DFT results

r2SCAN run on AgLi2SbS4 [I-42m] finished: volume = 22.4 Å³ per atom
r2SCAN run on InTa4B4 [Cmcm] finished: volume = 12.8 Å³ per atom